Computed values

crystal, symmetry, case, method, remark, ω_max(Γ) [cm⁻¹]
YLu3S8, P1, -, PBEsol, without LO-TO splitting, 506
cubic titanium carbide, -, -, HSE06, without LO-TO splitting, 530
anti-CdI2-type tantalum hemicarbide, -, -, PBEsol, without LO-TO splitting, 666
Pt3TeSSe4, P3m1, +1% biaxial strain parallel to (0001), r²SCAN+D3(BJ), without LO-TO splitting, 293
Mg5S3Se2, Cm, -1.2% biaxial strain parallel to (001), PBEsol, without LO-TO splitting, 366
lithium fluorosulfonate, C2/m, -, rVV10, without LO-TO splitting, 1263
Mg2Ni4AsP3, Amm2, shear strain of +3.6% between the [100] and [001] directions, r2SCAN, without LO-TO splitting, 480
CsKSe, P4_2/mmc, fixed CsRbSe cell, PBEsol, without LO-TO splitting, 110
Hf2V3Pt, R-3m, -0.75% uniaxial strain along [0001], r2SCAN, without LO-TO splitting, 334
PtTa2S3Se3, P3m1, -, r²SCAN+rVV10, without LO-TO splitting, 354
CaFe2Si2, I4/mmm, "+2% uniaxial strain along [100], other dimensions held", PET-OMat-S (machine-learned potential), without LO-TO splitting, 394
MgCd3S2Se2, Fmm2, -, PET-OMat-S (machine-learned potential), without LO-TO splitting, 310